Simulation summary

Calculations on one Kr atom in GeSe2 with an amorphous structure with rev-vdW-DF2 on r2SCAN+rVV10 geometries (remark: not checked against measurements; a learned potential made the glass; in some cells one of the path's saddles is unconfirmed, so the barrier may be too low) yield an overall permeation barrier along the optimal minimum-energy path (MEP) through the glass, referenced to the isolated gas species (5-cell median) of 0.92 eV. With r²SCAN, we obtain for AlAs (F-43m) with S on 3.12% of the As sites (6.8×10²⁰ cm⁻³) (periodic array of neutral dopants, at the undoped r2SCAN lattice, no spin-orbit coupling) (remark: not checked against measurements) a Fermi level position above the CBM (pristine host, same electron density, compensating jellium) of 0.330 eV. With rev-vdW-DF2, we obtain for the reaction MoO2(acac)2* → MoO2(acac)* + acac* on Mo(110) precovered with 1.1 acac per nm² (1.75 nm² cell, acac: acetylacetonate) (remark: this method missed its lab check on clean surfaces' barriers; the barrier may be far too high, as the path may not begin at the reactant's lowest pose; the search may have missed a lower arrangement of the layer) a transition-state energy referenced to the vapor-phase reactant of -5.69 eV. Calculations on a Si atom (in Cl5Si2; bonded to 2 Cl and Si, and to O of the surface) of the adsorbed product of the step O-H* + Si2Cl6 → O-Si(SiCl3)Cl2* + HCl (SiCl3 = trichlorosilyl) on GaN(0001) with three OH and one H2O per four outermost Ga atoms, one on each (at a coverage of 0.95/nm²) with PBEsol ΔSCF on r2SCAN+rVV10 geometries (remark: not checked against measurements; the slab has an unscreened polarization field; the surface is metastable, as it has a lower form; the product may have lower forms) yield a Si 2p3/2 core-level shift with respect to Si bound to 3 Cl and another Si in gaseous Si2Cl6 of -2.05 eV. Calculations on V_Ge near the interface of SiO2 on a strain-relaxed Si0.25Ge0.75(001) substrate (at a depth of 2.1 Å in the Si0.25Ge0.75 from interface 2, with 2 Ge + 2 Si as nearest neighbors) with HSE (remark: one site in one model; the carrier is trapped on other atoms nearby; not converged with the cell's size; this method missed its lab check) yield a defect level (-1/-2) above E_V of a-SiO2 of 4.92 eV and a conduction band minimum of amorphous SiO2 minus the (-1/-2) charge transition level of 2.55 eV. With r2SCAN on HSE06 geometries, we obtain for substitutional N on the O site paired with the La vacancy in hexagonal La2O3 (space group P-3m1) (charge -3, spin 1/2, on the O site with 6 La at a mean 2.73 Å, about C1 symmetry, nucleus: La with 6 O at 2.37 to 2.78 Å and 1 N at 2.42 Å, 2.42 Å from the atom with the most spin) a Voronoi atomic spin population ρ of 0.061 electrons. Calculations on a Ni interstitial defect in 4H-SiC (space group P63mc) (4H polytype, charge state 0) with r²SCAN (remark: such values missed their lab check; the frozen core may make Si's shifts 10 to 20% too large) yield an initial-state contribution to the Si 2p XPS binding-energy shift from the pristine crystal, averaged over 2 atoms 2.2 Å from the defect centre of 0.17 eV and an initial-state contribution to the Si 2p XPS binding-energy shift from the pristine crystal, averaged over 4 atoms 2.3 Å from the defect centre of 0.17 eV. With RPBE//r2SCAN+rVV10, we obtain for the etch step HCl(g) → Cl (on 1 Zn) + H (on 1 S), with the surface's Zn-S parted (HCl splitting its H-Cl bond, starting over Zn and S) on bare zinc-blende ZnS(110) (1.22 nm² cell) (remark: not checked against measurements) an adsorption energy of the pre-reaction complex (negative if exothermic) of -0.08 eV, an energy change on forming the product from the separated reactants of 0.22 eV and an energy of the same dissociation from the separated reactants to its lowest product found, which may be bonded otherwise than in the equation of -0.05 eV. Calculations on substitutional Sn on the Ga site paired with the Ga vacancy in beta-Ga2O3 (space group C2/m) (charge -1, spin 1/2, on the Ga site with 4 O at a mean 1.84 Å and the Ga site with 4 O at a mean 1.84 Å, about Cs symmetry, nucleus: Ga with 4 O at 1.83 to 1.86 Å, 4.28 Å from the atom with the most spin) with HSE (remark: this charge is never the stable one; the isotropic part lacks core polarization) yield a smallest-magnitude principal value of the ⁶⁹Ga hyperfine tensor of -3.85 MHz, a middle principal value of A(⁶⁹Ga) by magnitude of -4.67 MHz and a gallium-69 hyperfine parameter along the principal axis of strongest coupling of -4.79 MHz. Calculations on migration of the Fe interstitial in monoclinic ZrO2 (path: the lowest for long-range travel within one plane, charge 0) with GGA-PBEsol (remark: the supercell may bias an open shell's anisotropy; not checked against measurements) yield a rate of change of the diffusion barrier with equibiaxial tensile strain in the (001) plane of -112 meV/% and a change in migration barrier per unit tensile strain, uniaxial stress along [100] of -9 meV/%. Calculations on beryllium on the gallium sublattice at the Ga core of an undissociated 60° perfect dislocation in As1 Ga1 (space group F-43m) (Burgers vector 1/2⟨110⟩, line along ⟨110⟩, glide plane (111), core structure: glide set, with a 5/7 ring and a single period, one defect per 16.0 Å of line) with r²SCAN yield a nearest-neighbor distance of Be in bulk, q = -1 of 2.29 Å and a q_Löwdin(Be), bulk, defect charge -1 of 1.36 e. Calculations on MeCpH adsorbed on Rh(100) (MeCpH: 1-methylcyclopentadiene) with RPBE//rev-vdW-DF2 (remark: the same calculation in rev-vdW-DF2 missed its lab check) yield a ΔE_ads (negative for stable adsorption) of -0.94 eV and an E_f (vs. CH4(g), H2(g)) of 6.19 eV. Calculations on vacancy-mediated Ir diffusion in Pd2 Si1 (space group P-62m) (replacing palladium, with a palladium-site vacancy as its partner) with optB86b-vdW on r2SCAN geometries (remark: not checked against measurements) yield a solute–vacancy binding energy (positive = attractive) of 0.19 eV. With ωB97M-V/SMD//B3LYP-D4, we obtain for the second transition state in the aqueous oxidation of the Si-H bond of Si(SiH3)2(OH)-H (a cluster model of silicon) by H2O2 with F⁻ (3 further explicit waters, etchant at 1 mol/L, its parts already together, multistep oxidation; at this point: H-O forms, Si-H breaks, O-O breaks and H transfer) a WBI of the Si–H bond to the leaving group of 0.57, a q_IAO(central Si) of 0.88 e and an IAO partial charge of the leaving hydrogen atom of -0.19 e. With GGA-PBEsol, we obtain for a periodic (111) heterostructure of alternating SrTiO3 and BaTiO3 perovskite layers (R3m structure, 1/3 cation layers per period, no external stress, a ≤ b ≤ c in pseudocubic notation) (remark: the same calculation in r2SCAN+rVV10 missed its lab check; the cell is polar, so this may be a frozen ferroelectric's response; omits the quantum motion that keeps real SrTiO3 non-polar) a soft-mode fraction of the ionic dielectric tensor component ε_ion,aa of 0.29 and a fractional soft-mode contribution to ε_ion along b of 0.29. Calculations on an O atom (bonded to 2 In and 1 Ga; 2.38 Å from the defect) at interstitial H (charge -1; as a hydroxyl; nearest metals Ga at 2.4 Å, Ga at 2.5 Å, Ga at 2.8 Å, In at 2.9 Å and In at 3.2 Å) in amorphous In-Ga-O with In:Ga = 1:2 with HSE06 on r2SCAN geometries (remark: such values missed their lab check; a learned potential made the glass; metals trap two of the electrons, and in HSE06 such forms are almost never as stable as charge +1; includes a lasting rearrangement of the glass) yield a ¹⁷O quadrupole coupling constant (C_Q) of 5.67 MHz. Calculations on the band of the C-C stretch of CH bonded to two C and Ru (mixed with the bend of CH bonded to two C and Ru; the highest in wavenumber of 4 such; 4 modes per cell) at the reacting site after the step RuCp2 → C10H9Ru* + H* (RuCp2 dissociates at a C-H bond of a ring) on bare Ru(0001) (1.0 nm² cell) with rev-vdW-DF2 (remark: not checked against measurements; the product may have lower forms) yield an infrared intensity per cell for polarization perpendicular to the surface of 0.1 km/mol. Calculations on the aqueous conversion of [Ta(C6H12NO3)(OH)2] (distorted octahedral, singlet, ligand bound by 3 alcohol O and 1 amine N) to [Ta(C6H13NO3)(OH)3] (pentagonal bipyramidal, singlet, ligand bound by 2 alcohol O, 1 alcohol OH and 1 amine N, protonated at coordinated alcohol O) (balanced by liquid water; ligand, in any protonation state: triethanolamine) with ωB97M-V/SMD//B3LYP-D4 with no outer waters (remark: not checked against measurements) yield a change in standard Gibbs free energy at 25 °C of 25.8 kJ mol⁻¹. Calculations on substitutional Ni on the Sn site in tetragonal rutile SnO2 (charge -1, spin 3/2, about D2h symmetry, nucleus: Ni with 6 O at 2.00 to 2.03 Å, part of the defect and with the most spin) with DD-PBE0 on HSE06 geometries (remark: transition-metal guests' couplings missed their lab check; the ground state is unsure; much of the isotropic part may be the PAW potential's error; the orbital term is left out, and may be large) yield a ⁶¹Ni isotropic hyperfine coupling constant a_iso of 72.5 MHz. Calculations on the etch step F(g) → F (on the site's own Si), with the surface's Si-Si (the named bond) parted (the first reaction of F• near the Si-Si back bond of (*Si)2SiCl2; once the site has reacted with 1 Cl2) on Si(100)-(2×1) passivated with one Cl per dimer atom (two per dimer) (A = 1.18 nm² per surface cell) with HSE06-D3(BJ)//r2SCAN+rVV10 (remark: not checked against measurements; includes the strain of a crowded layer) yield an adsorption energy of the unreacted molecule (negative = exothermic) of -0.32 eV. Calculations on substitutional Sc on the Hf site paired with the O vacancy in Hf1 O4 Zr1 (space group Pc) (on the O sublattice with 2 Hf and 1 Zr neighbours, average bond length 2.11 Å, total magnetization 1 μB for q = -2 and 0 μB for q = -3, in a metastable structure at q = -2) with HSE06 + one-dimensional multiphonon theory (remark: the pair isn't bound at some charges; depends on where the coupling is taken; such values missed their lab check badly, and real capture can be far faster) yield a direct non-radiative multiphonon capture cross-section for electrons at 300 K, defect initially in charge state -2 of 1.2e-17 cm², a direct non-radiative multiphonon capture cross-section for electrons at 150 K, defect initially in charge state -2 of 6.1e-19 cm², a direct non-radiative multiphonon capture cross-section for electrons at 450 K, defect initially in charge state -2 of 5.5e-17 cm², a C_n (300 K, direct multiphonon capture, defect charge q = -2 before capture) of 1.1e-10 cm³/s and an apparent activation energy for thermally activated electron capture, from σ_n(T) near 300 K, capture at charge -2 of 0.10 eV. With rev-vdW-DF2, we obtain for the band of the umbrella of CH3 bonded to C (3 modes per cell) at the reacting site after the step Si-H* + Hf(NEtMe)4 → Si-Hf(NEtMe)3* + HNEtMe on Si0.5Ge0.5(100)-(2×1) with the single dangling bond of every dimer atom passivated by H (A_cell = 1.2 nm²) (remark: not checked against measurements; one random arrangement of the alloy; the product may have lower forms) an infrared intensity per cell for polarization perpendicular to the surface of 3.3 km/mol. With r²SCAN, we obtain for a free-standing [110] NW (diameter 1.36 nm) of Al1 Sc1 (space group Pm-3m) (36 atoms per unit cell, composition Al18Sc18) (remark: magnetic here, unlike the bulk, perhaps spuriously) a mean change in bond length after relaxation, relative to the as-cut structure of -0.7 % and a maximum internuclear distance across the wire of 12.4 Å. Calculations on substitutional Ba on the Hf site paired with a H interstitial defect in baddeleyite-type HfO2 (net spin moment: 1 μB for charge -2, 0 μB for charge -3) with HISS (remark: one charge is never the lowest (negative U); such values missed their lab check) yield a photon energy of vertical emission on electron capture at charge -2, if radiative of 1.20 eV and an E_abs for electron photoemission to the conduction band from q = -3 (vertical) of 5.18 eV. With PBEsol with a finer k-mesh on r2SCAN+rVV10 geometries, we obtain for a shorted capacitor of wurtzite Al0.67Sc0.33N (0001) between W(110) electrodes (8 cation planes thick, ordered alloy with zigzag chains of the rarer cation, bcc W strained to fit the film, abrupt single-domain model, with 1/3 N removed for each outermost cation at its top interface, polarized away from the top interface) (remark: not checked against measurements; includes any change in the interface's reconstruction) an energy change from the stoichiometric interface (relative to N2 at 0 K, uncorrected) of 1.86 eV per N removed. With RPBE on rescaled PBEsol geometries, we obtain for cleavage on the (10-11) plane of Co (space group P63/mmc) (cut between atomic planes 1.56 Å apart) (remark: not checked against measurements) a relaxed cleavage energy (sum over both faces, 1×1 cell) of 4.34 J/m², a rigid W_sep (both faces together, unrelaxed) of 4.38 J/m² and an ideal cleavage strength (rigid separation, estimated at the opening where the PBEsol stress peaks) of 30.1 GPa. Calculations on a Li interstitial defect in C1 Ti1 (space group Fm-3m) with r²SCAN (remark: not checked against measurements) yield an E_sol(Li) vs. bulk Li of 3.76 eV. Calculations on the dissociation of adsorbed Al(CH3)3 into adsorbed Al(CH3)2 and CH3 on Al-terminated Al3Ti(110) with 17.9 preadsorbed Ti atoms per nm² (lateral cell area: 1.4 nm²) with harmonic transition-state theory on RPBE//rev-vdW-DF2 (remark: the surface itself rearranges; the program warned about an electronic state; an adsorbed state may be short-lived; it may split as it lands; no saddle was found on the path) yield a log10 of the forward rate coefficient in s⁻¹ at 200 °C of 11.5, a log10 of the forward rate coefficient in s⁻¹ at 300 °C of 11.8 and a log10 of the forward rate coefficient in s⁻¹ at 400 °C of 12.0. Calculations on the bond scission of adsorbed CH2OH that gives CHOH* and H* on iridium (100) with optB88-vdW//rev-vdW-DF2 (remark: not checked against measurements) yield a ΔE of reaction with adsorbates at infinite separation of -0.49 eV. With GGA-PBEsol, we obtain for C-alloyed BaZrO3 perovskite with 1 C on the Zr sublattice per 8 formula units (symmetry Cm, all stress components zero) (remark: not checked against measurements) a lowest zone-center optical phonon frequency of the 40-atom cell without LO-TO splitting of 31 1/cm and a Gamma-point frequency of the top optical branch (40-atom cell, nonanalytic term omitted) of 1372 1/cm. Calculations on Cd on In's site next to O on P's site in zinc-blende InP (space group F-43m) (in its lowest form at each charge) with HSE yield a lowest eigenvalue of the elastic dipole tensor in charge state 0 (positive for lattice expansion) of -7.9 eV, an intermediate eigenvalue of the elastic dipole tensor in charge state 0 (positive for lattice expansion) of -7.9 eV and a P_1 in the 0 charge state (elastic dipole principal values ordered P_1 ≥ P_2 ≥ P_3, positive for dilatation of the crystal) of -2.2 eV. With r²SCAN, we obtain for F2 Mg1 (space group P42/mnm) (rutile structure, uniaxial tensile stress along [100]) a transverse strain ε_⊥ orthogonal to [010] and the load under an applied tensile strain of 15% of -1.7 %, a transverse strain ε_⊥ orthogonal to [010] and the load under an applied tensile strain of 17.5% of -1.9 %, a transverse strain ε_⊥ orthogonal to [010] and the load under an applied tensile strain of 20% of -2.1 %, a transverse strain ε_⊥ orthogonal to [010] and the load under an applied tensile strain of 22.5% of -2.4 %, a transverse strain ε_⊥ orthogonal to [010] and the load under an applied tensile strain of 25% of -2.6 % and a transverse strain ε_⊥ orthogonal to [010] and the load under an applied tensile strain of 27.5% of -2.8 %.